Simulation summary

## Sr2PbSe3 (#71)
DFT-HSE06 results
calculated minimum direct band gap: 2.62 eV
calculated electronic band gap E_g with SOC included: 2.10 eV
calculated smallest same-k valence-to-conduction gap with SOC: 2.10 eV

## Na3Tc2O6 (#12)
DFT-HSE06 results
calculated minimum direct band gap: 0.69 eV

## KPdCr2O8 (P-3)
DFT-HSE06 results
calculated minimum direct band gap: 1.77 eV

## AgIrF7 (Pnma)
DFT-HSE06 results
calculated minimum direct band gap: 1.57 eV

## C6H6Br2Cl2CuN4 (#14)
DFT-HSE06 results
calculated minimum direct band gap: 3.02 eV

## Na2BeSe2 (Ibam)
DFT-HSE06 results
calculated minimum direct band gap: 3.89 eV
calculated electronic band gap E_g with SOC included: 3.80 eV

## KGaZrCl6 (P42nm)
DFT-HSE06 results
calculated minimum direct band gap: 3.67 eV
calculated electronic band gap E_g with SOC included: 3.62 eV

## FrAs4O6At (#191)
DFT-HSE06 results
calculated minimum direct band gap: 3.74 eV
calculated electronic band gap E_g with SOC included: 2.91 eV
calculated smallest same-k valence-to-conduction gap with SOC: 3.41 eV

## VSe4 (#15)
DFT-HSE06 results
calculated minimum direct band gap: 1.49 eV

## AgPF6 (#225)
DFT-HSE06 results
calculated minimum direct band gap: 5.47 eV
calculated electronic band gap E_g with SOC included: 5.36 eV
calculated smallest same-k valence-to-conduction gap with SOC: 5.36 eV

## CuV2F12 (#2)
r²SCAN+U+rVV10 results
calculated minimum direct band gap: 2.38 eV

## Fr3Rb2IO6 (#12)
DFT-HSE06 results
calculated minimum direct band gap: 2.94 eV
calculated electronic band gap E_g with SOC included: 2.91 eV
calculated smallest same-k valence-to-conduction gap with SOC: 2.94 eV

## K4CoMo4O15 (#2)
DFT-HSE06 results
calculated minimum direct band gap: 4.20 eV

## Rb2TcCl6 (#225)
DFT-HSE06 results
calculated minimum direct band gap: 3.30 eV

## RbCaScF6 (#74)
DFT-HSE06 results
calculated minimum direct band gap: 8.12 eV
calculated electronic band gap E_g with SOC included: 8.09 eV

## RbBa2ReO6 (#14)
DFT-HSE06 results
calculated minimum direct band gap: 3.62 eV
calculated electronic band gap E_g with SOC included: 3.39 eV
calculated smallest same-k valence-to-conduction gap with SOC: 3.54 eV

## CsInTe2 (#15)
DFT-HSE06 results
calculated minimum direct band gap: 2.31 eV
calculated electronic band gap E_g with SOC included: 2.03 eV
calculated smallest same-k valence-to-conduction gap with SOC: 2.03 eV
expt.: CsInTe2 (I4/mcm): band gap = 2.16 eV

## K2Pu2SnS6 (#12)
DFT-HSE06 results
calculated minimum direct band gap: 1.44 eV

## K2PuO4(O2) (#12)
DFT-HSE06 results
calculated minimum direct band gap: 2.56 eV

## Rb2RuCl6 (#225)
r²SCAN+rVV10 results
calculated minimum direct band gap: 0.46 eV

## Rb2SeCl6 (#225)
DFT-HSE06 results
calculated minimum direct band gap: 3.40 eV
calculated electronic band gap E_g with SOC included: 3.11 eV

## Cs2TlGaCl6 (#225)
r²SCAN+rVV10 results
calculated minimum direct band gap: 3.41 eV
calculated electronic band gap E_g with SOC included: 2.63 eV

## InAl3Sb4 (P-43m)
DFT-HSE06 results
calculated minimum direct band gap: 1.51 eV
calculated electronic band gap E_g with SOC included: 1.27 eV
calculated smallest same-k valence-to-conduction gap with SOC: 1.27 eV

## Rb2NiPt2Se4 (#69)
DFT-HSE06 results
calculated minimum direct band gap: 1.72 eV
calculated electronic band gap E_g with SOC included: 1.54 eV
calculated smallest same-k valence-to-conduction gap with SOC: 1.67 eV